{"formula": "LuOI", "sg": "P4/nmm, tetragonal", "case": "electrons", "xc": "HSE06+SOC", "Seebeck coefficient S at room temperature and doping concentration 1e+18 cm⁻³ [μV/K]": -664, "Seebeck coefficient S at room temperature and doping concentration 1e+19 cm⁻³ [μV/K]": -466, "Seebeck coefficient S at room temperature and doping concentration 1e+20 cm⁻³ [μV/K]": -267, "Seebeck coefficient S at room temperature and doping concentration 1e+21 cm⁻³ [μV/K]": -72}
{"formula": "Sr3ZnSb2O9", "sg": "P-3m1", "case": "electrons", "xc": "HSE06+SOC", "Seebeck coefficient S at room temperature and doping concentration 1e+18 cm⁻³ [μV/K]": -315, "Seebeck coefficient S at room temperature and doping concentration 1e+19 cm⁻³ [μV/K]": -137, "Seebeck coefficient S at room temperature and doping concentration 1e+20 cm⁻³ [μV/K]": -36}
{"formula": "NASICON-type CaZr4(PO4)6", "case": "holes", "xc": "r2SCAN+SOC", "remark": "The holes are so heavy that they may hop rather than move in bands, which the calculation assumes", "Seebeck coefficient S at room temperature and doping concentration 1e+18 cm⁻³ [μV/K]": 660, "Seebeck coefficient S at room temperature and doping concentration 1e+19 cm⁻³ [μV/K]": 462, "Seebeck coefficient S at room temperature and doping concentration 1e+20 cm⁻³ [μV/K]": 265, "Seebeck coefficient S at room temperature and doping concentration 1e+21 cm⁻³ [μV/K]": 87}
{"formula": "Na2UTeO7", "sg": "Ama2, orthorhombic", "case": "electrons", "xc": "HSE06+SOC", "remark": "The electrons are so heavy that they may hop rather than move in bands, which the calculation assumes", "Seebeck coefficient S at room temperature and doping concentration 1e+18 cm⁻³ [μV/K]": -747, "Seebeck coefficient S at room temperature and doping concentration 1e+19 cm⁻³ [μV/K]": -548, "Seebeck coefficient S at room temperature and doping concentration 1e+20 cm⁻³ [μV/K]": -349, "Seebeck coefficient S at room temperature and doping concentration 1e+21 cm⁻³ [μV/K]": -146}
{"formula": "Sr2Bi2O5", "sg": "Pnma, orthorhombic", "case": "holes", "xc": "r2SCAN+SOC", "Seebeck coefficient S at room temperature and doping concentration 1e+18 cm⁻³ [μV/K]": 643, "Seebeck coefficient S at room temperature and doping concentration 1e+19 cm⁻³ [μV/K]": 445, "Seebeck coefficient S at room temperature and doping concentration 1e+20 cm⁻³ [μV/K]": 248, "Seebeck coefficient S at room temperature and doping concentration 1e+21 cm⁻³ [μV/K]": 85}
{"formula": "RbAgF3", "sg": "I4/mcm", "case": "holes", "xc": "r2SCAN+SOC", "remark": "The undoped crystal's own electrons and holes change the coefficient by 10 μV/K or more up to 10²¹ per cm³ at 300 K, up to 10²¹ at 600 K and up to 10²¹ at 900 K, and the second set's often at heavier doping and lower temperature too. Those values, of which some even have their sign reversed, hang on the overlap, and on giving electrons and holes the same relaxation time. r2SCAN can close a real gap. HSE06 gives these bands no gap", "Seebeck coefficient S at room temperature and doping concentration 1e+18 cm⁻³ [μV/K]": -9, "Seebeck coefficient S at room temperature and doping concentration 1e+19 cm⁻³ [μV/K]": -9, "Seebeck coefficient S at room temperature and doping concentration 1e+20 cm⁻³ [μV/K]": -9, "Seebeck coefficient S at room temperature and doping concentration 1e+21 cm⁻³ [μV/K]": -2}
{"formula": "BaAgGaF6", "sg": "P312, trigonal", "case": "electrons", "xc": "HSE06+SOC", "Seebeck coefficient S at room temperature and doping concentration 1e+18 cm⁻³ [μV/K]": -421, "Seebeck coefficient S at room temperature and doping concentration 1e+19 cm⁻³ [μV/K]": -229, "Seebeck coefficient S at room temperature and doping concentration 1e+20 cm⁻³ [μV/K]": -77}
{"formula": "GeTe2", "sg": "I-42d, tetragonal", "case": "electrons", "xc": "HSE06+SOC", "Seebeck coefficient S at room temperature and doping concentration 1e+18 cm⁻³ [μV/K]": -440, "Seebeck coefficient S at room temperature and doping concentration 1e+19 cm⁻³ [μV/K]": -245, "Seebeck coefficient S at room temperature and doping concentration 1e+20 cm⁻³ [μV/K]": -86, "Seebeck coefficient S at room temperature and doping concentration 1e+21 cm⁻³ [μV/K]": -23}